DFT results

When the C interstitial near the Al₂O₃/4H-SiC(0001) interface (4.4 Å deep in a-Al₂O₃ on C-face 4H-SiC (0001̄), interface 2, bonded to 1 Al and 2 O in charge state +2, to 3 Al and 1 O in charge state -2) is calculated with HSE06 (remark: one site in one model; this method missed its lab check), the C1̄3 isotropic hyperfine constant (A_iso) on the maximum-spin atom, charge state +1 is 122.8 MHz.
We ran HSE06 on the C interstitial near the SiO₂/4H-SiC(11̄00) interface (depth 2.4 Å on the 4H-SiC side of interface 1, 1-C/2-Si bonded at q = +2, 1-C/3-Si bonded at q = -2) (remark: one site in one model; its depth differs with its charge; this method missed its lab check) and found that its C1̄3 isotropic hyperfine constant (A_iso) on the maximum-spin atom, charge state -1 is 70.7 MHz.